| formula | space group | system | method | remark | surface energy [J/m^2] |
|---|---|---|---|---|---|
| (10$\bar{1}$0)-oriented IrCo$_{2}$NiGa$_{4}$ surface | R$\bar{3}$m | d$_{slab}$ = 3.6 Å | HSEsol | doubtful: it includes the strain energy of another functional's geometry | 1.72 |
| (001)-oriented YMoO$_{3}$ surface | Pnma | d$_{slab}$ = 10.4 Å | HSE | not the ground state | 1.54 |
| (10$\bar{1}$0)-oriented Mg$_{2}$Ga surface | P$\bar{6}$2m | d$_{slab}$ = 20.1 Å | GGA-PBEsol | - | 0.82 |
| Co2N | Pnnm | (100) surface, 10.6 Å film | HSE | doubtful: it includes the strain energy of another functional's geometry | 2.21 |
| Zr3Au3Cu2 | P-62m | (10-10) surface, 17.8 Å film | SevenNet-l3i5 (machine-learned potential) | - | 1.32 |
| (11$\bar{2}$0)-oriented B$_{4}$PAsSb$_{2}$ surface | R3m | d$_{slab}$ = 5.2 Å | HSE | doubtful: it includes the strain energy of another functional's geometry | 1.39 |
| (100)-oriented LaNiGe surface | P4/nmm | d$_{slab}$ = 8.4 Å | MACE-MPA-0 (machine-learned potential) | - | 0.88 |
| (001)-oriented Ta$_{2}$AlO$_{6}$ surface | P4$_{2}$/mnm | d$_{slab}$ = 8.9 Å | r²SCAN | - | 2.30 |
| (110)-oriented Ta$_{5}$W$_{4}$Ru surface | P4/mmm | d$_{slab}$ = 9.0 Å | r2SCAN+SOC | doubtful: it includes the strain energy of another functional's geometry | 3.09 |
| (100)-oriented Ti$_{2}$CoIn surface | C2/m | d$_{slab}$ = 12.3 Å | GGA-PBEsol | - | 1.83 |
| AgCu2 | P-3m1 | (11-20) surface, 4.0 Å film | GGA-PBEsol | - | 1.47 |
| Hf3NbAl2C2 | P3m1 | (11-20) surface, 4.8 Å film | GGA-PBEsol | - | 2.56 |
| (0001)-oriented TaRh$_{3}$ surface | P6$_{3}$/mmc | d$_{slab}$ = 4.4 Å | HISS | doubtful: it includes the strain energy of another functional's geometry | 2.50 |
| Ta4Rh5In | P4/mmm | (110) surface, 4.1 Å film | GGA-PBEsol | - | 2.44 |
| (100)-oriented CoPt$_{2}$ surface | I4/mmm | d$_{slab}$ = 6.7 Å | r²SCAN | - | 2.13 |
| SiGeO4 | Cmmm | (010) surface, 9.2 Å film | PBEsol+D3(BJ) | doubtful: it includes the strain energy of another functional's geometry | 1.69 |
| BaSrPdAl | R3m | (11-20) surface, 4.4 Å film | r2SCAN+D3(BJ) | - | 0.62 |
| HCdOF | Pmn21 | (100) surface, 12.1 Å film | LDA | - | 0.86 |
| (100)-oriented ordered InP$_{0.4}$As$_{0.6}$ surface | C2 | d$_{slab}$ = 19.0 Å | GGA-PBEsol | - | 0.82 |
| (11$\bar{2}$0)-oriented CoCu$_{3}$Al$_{6}$ surface | P3m1 | d$_{slab}$ = 6.1 Å | r2SCAN+rVV10 | - | 1.67 |
| (110)-oriented RuIr$_{2}$Co surface | P4/mmm | d$_{slab}$ = 7.5 Å | BLYP | doubtful: it includes the strain energy of another functional's geometry | 2.31 |
| (11$\bar{2}$0)-oriented Hf$_{4}$GeC$_{2}$P surface | P$\bar{6}$m2 | d$_{slab}$ = 8.3 Å | HSE | doubtful: it includes the strain energy of another functional's geometry | 2.36 |
| (010)-oriented RaAg$_{2}$SnS$_{4}$ surface | I222 | d$_{slab}$ = 14.5 Å | SCAN+rVV10 | doubtful: it includes the strain energy of another functional's geometry | 0.41 |
| Pb3SeTe2 | P4/nmm | (100) surface, 11.3 Å film | PET-OMAD-S (machine-learned potential) | - | 0.41 |
| (001)-oriented CrNi$_{2}$ surface | I4/mmm | d$_{slab}$ = 5.3 Å | r2SCAN+rVV10 | doubtful: it includes the strain energy of another functional's geometry | 2.76 |
| (100)-oriented ordered Ga$_{0.2}$Al$_{0.8}$As surface | I$\bar{4}$m2 | d$_{slab}$ = 6.0 Å | PET-OMAD-S (machine-learned potential) | - | 0.78 |
| (010)-oriented Rb$_{2}$P$_{2}$MnS$_{6}$ surface | P2$_{1}$/c | d$_{slab}$ = 12.2 Å | GGA-PBEsol | - | 0.13 |
| (100)-oriented Nb$_{7}$Mo surface | I4/mmm | d$_{slab}$ = 6.9 Å | HSE | doubtful: it includes the strain energy of another functional's geometry | 2.44 |
| (110)-oriented Mg$_{3}$Sc$_{4}$Rh surface | P4/mmm | d$_{slab}$ = 9.2 Å | r2SCAN+D3(BJ)-ATM | doubtful: it includes the strain energy of another functional's geometry | 1.30 |
| (001)-oriented Ni$_{4}$CuSe$_{8}$ surface | F$\bar{4}$3m | d$_{slab}$ = 4.9 Å | SevenNet-0 (machine-learned potential) | - | 0.20 |
| Zr2InAl | I-4m2 | (100) surface, 10.4 Å film | r2SCAN+D3(BJ)-ATM | - | 1.86 |
| (110)-oriented Sc$_{2}$ZrPd surface | P4/mmm | d$_{slab}$ = 9.3 Å | SevenNet-0 (machine-learned potential) | - | 1.01 |